First-principles data

When BiPrTl₂S₄ in P2/m is calculated with r²SCAN+rVV10 (remark: 4f levels left out), the energy above hull is 8 meV/atom, the density is 6.70 g/cm³ and the formation energy with spin-orbit coupling is -1.013 eV/atom.
When TeSO4 in C2/c is calculated with r²SCAN+rVV10 shifted to the HSE06 gap, the refractive index at 589 nm (along b) is 1.67, the refractive index at 589 nm (at 15° from a) is 1.85 and the refractive index at 589 nm (at 39° from c) is 2.00.
When the 99Ru nuclear gamma resonance (NGR) spectrum of Ru₂BaSb₂ in I4/mmm is calculated with r²SCAN+rVV10, the isomer shift against Ru metal (Ru) is -0.65 mm/s, the quadrupole coupling (Ru) is 0.06 mm/s, the field gradient Vzz (Ru) is 0.81 ×10²¹ V/m² and the field gradient's asymmetry (Ru) is 0.00.
We ran r²SCAN on Hf₅YN₆ in C2/m and found that its nearest neighbours (Hf–N) is 2.22 Å and its nearest neighbours (Y–N) is 2.35 Å.
When NiCu₂Si in P4/mmm is calculated with r²SCAN, the mean Bader basin volume (Cu) is 10.6 Å³, the mean Bader basin volume (Ni) is 11.1 Å³ and the mean Bader basin volume (Si) is 12.3 Å³.
We ran r²SCAN on Ga₂Au₄MgBa in R3̄m and found that its colour CIELAB (L*) is 84, its colour CIELAB (a*) is 5, its colour CIELAB (b*) is 0.00 and its colour CIELAB (C*) is 5.
When Cu₂Ni₂La in I4/mmm is calculated with r²SCAN (remark: metallic, and in good metals electrons carry most of the heat), the bulk over shear modulus is 3.66, the longitudinal sound speed is 4.26 km/s, the transverse sound speed is 1.91 km/s, the mean sound speed is 2.15 km/s, the Debye temperature is 255 K and the minimum lattice thermal conductivity is 0.71 W/(m K).
When V2CrCo in P4/mmm is calculated with r²SCAN, the field gradient Vzz (V) is 1.30 ×10²¹ V/m², the field gradient's asymmetry (V) is 0.79, the quadrupole coupling size (V) is 1.63 MHz, the highest NQR line (V) is 0.326 MHz, the field gradient Vzz (Cr) is -2.15 ×10²¹ V/m² and the field gradient's asymmetry (Cr) is 0.00.
We ran r²SCAN+rVV10 on C₃₀H₄₀CoN₆ in P1̄ and found that its electron density of states mass is 9.7 m_e, its effective density of conduction states at 300 K is 7.6e+20 per cm³, its distance to the next conduction band of its spin is 0.87 eV, its distance to the conduction bottom of the other spin is 0.88 eV, its hole density of states mass is 9.8 m_e and its effective density of valence states at 300 K is 7.7e+20 per cm³.
When AlRu₄Zr₅ in P4/mmm is calculated with r²SCAN, the nearest neighbours (Zr–Ru) is 2.81 Å and the nearest neighbours (Zr–Al) is 2.96 Å.
We ran r²SCAN on GaInRh₄Fe₂ in P4/mmm and found that its site moments (Rh) is 0.59 μB.
We ran r²SCAN+rVV10 on VNp₂Cs₂Se₆ in C2/m and found that its electron mass (along b) is 6.5 m_e and its electron mass (along a) is 7.0 m_e.